Crystal & System & Method & Remark & Result \\
\hline
amorphous SiO$_2$ film surface with an areal OH density of 4.1/nm² & reaction Ru(tmm)(CO)3 → Ru(tmm)(CO)2* + CO (Ru(tmm)(CO)3 = tricarbonyl(trimethylenemethane)ruthenium) at a full inhibitor layer of benzotriazole (bound by benzotriazole + OH* → C6H4N3* + H2O; 2.1 per nm²), less one molecule per cell,, 1.45 nm² periodic slab, gas held at 10 Pa & transition-state theory on HSE06-D3(BJ)//r²SCAN+rVV10 & not checked against measurements; a lower path may exist; from a constrained structure, not a true saddle; one patch of a glass that a learned potential made; the reference layer relaxed to a lower form; the slab has a lower form; with estimated vibrations & log10 of the net rate per site in s⁻¹ at 150 °C, for this reaction in the absence of competing ones -19.3; log10 of the net rate per site in s⁻¹ at 250 °C, for this reaction in the absence of competing ones -15.9; log10 of the net rate per site in s⁻¹ at 350 °C, for this reaction in the absence of competing ones -13.6 \\
the aqueous cleavage of the Si-N bond of Si(NH2)3-N(SiH3)2 (a cluster model of silicon nitride) by H3PO4 & 3 further explicit waters, etchant at 1 mol/L, associative path & ωB97M-V/SMD//B3LYP-D4 & this method missed its lab check; probably overstates the barrier, as another protonated group would leave first; ωB97M-V's Si-N barriers are far below those from measured etch rates & gas-phase electronic energy component of the Gibbs free energy of activation at 25 °C 151.0 kJ/mol; contribution of implicit solvation to the free energy of activation at 25 °C -70.5 kJ/mol; zero-point energy contribution to the Gibbs free energy of activation at 25 °C -12.3 kJ/mol; thermal enthalpy term ΔH‡_therm of the Gibbs energy of activation at 25 °C -4.1 kJ/mol; -TΔS term in the Gibbs free energy barrier at 25 °C 9.1 kJ/mol \\
orthorhombic GeSe & bromine on the selenium site & r²SCAN+rVV10 & - & bromine Bader net charge at a total defect charge of +1 -0.51 e; bromine Bader net charge at a total defect charge of -1 -0.56 e \\
V_O near the m-HfO$_2$(001)/a-SiO$_2$ interface & 2.2 Å into the amorphous SiO2 from interface 1, total charge 0, reaction: among the atoms of Si-Si + a free H atom, a step that breaks Si-Si and Si-O and forms Si-H & DFT (r2SCAN) & one path at one site in one model; a more direct path may be much lower; the start is hardly a minimum; not checked against measurements & barrier for the forward reaction 0.03 eV \\
O$_3$ adsorbate on monoclinic HfO$_2$(001) bearing 7.6 bridging F per nm² from fluorination & undissociated, 0.95 molecules/nm² & RPBE-D3//r²SCAN+rVV10 & not checked against measurements; one of several forms of this termination; the surface is metastable, as it has a lower form & adsorption energy (negative if bound) -0.32 eV \\
gaseous AlMe(tBu)⁻ & singlet, anion of: (tert-butyl)(methyl)aluminium & ωB97X-D3(BJ) & - & shortest Al–C bond length (central atom to ligand) 2.050 Å; max. central atom-ligand distance d(Al-C) 2.091 Å; angle subtended at Al by two C atoms 99 degrees \\
HfI4 adsorbed on Si(100)-(2×1), with one OH and one H on each dimer, and every OH on the same side of the row & coverage 0.85 per nm², intact & r²SCAN+rVV10 & - & adsorption-induced deformation energy of the surface 0.41 eV; adsorbate distortion energy 1.05 eV; adsorbate-surface interaction energy E$_{int}$ at the adsorbed geometry -2.52 eV; nonlocal correlation contribution to the adsorption energy (dispersion) -0.57 eV; ΔZPE_ads 0.01 eV; highest-frequency harmonic mode of the adsorbate 206 cm⁻¹ \\
tetragonal TiSrO$_3$ & magnesium on the titanium site, charge -1, spin 1/2, about C1 symmetry, nucleus: Sr with 12 O at 2.61 to 2.92 Å, 2.61 Å from the atom with the most spin & PBEsol on HSE06 geometries & this charge is never the stable one; some of the distortion may be the host's own & nuclear quadrupole coupling constant of ⁸⁷Sr 14.6 MHz; net spin within the atom's Voronoi cell -0.002 electrons \\